crystal, symmetry, case, method, remark, result
CaYPt4Sn2, P-6m2, "neutral V_Sn defect, 32-atom cell, from the pure elements", HSE06, doubtful: it includes the strain energy of another functional's geometry, defect formation enthalpy ΔH_f 2.94 eV
stannite Cu2ZnGeS4, I-42m, "Ga substituting for Ge, 1 in 5", optB88-vdW, doubtful: it includes the strain energy of another functional's geometry, substitution energy -0.94 eV
CsRbTl2I4, P2/m, "Pb_Tl defect (site 1 of 2), 1 in 8", r²SCAN+rVV10, -, substitution energy 1.47 eV
Mg2Zn2Al, P4/mbm, "(100) facet, 13.2 Å film", PBEsol, -, γ_surf 1.07 J m-2
MgZn4Se4Te, Imm2, "(010) facet, 4.1 Å film", HSE06, -, γ_surf 0.28 J m-2
Ti5Al2CN2, R-3m, "neutral N_C defect, 40-atom cell, from the pure elements", PBEsol, -, defect formation enthalpy ΔH_f -2.25 eV
Sc5Co4Cu, P4/mmm, -, HSE06, -, calculated energy gap 0.00 eV
BaMgZn2Al2, P-3m1, "neutral Zn_i defect, 24-atom cell, from the pure elements", HSE06, doubtful: it includes the strain energy of another functional's geometry, defect formation enthalpy ΔH_f 0.76 eV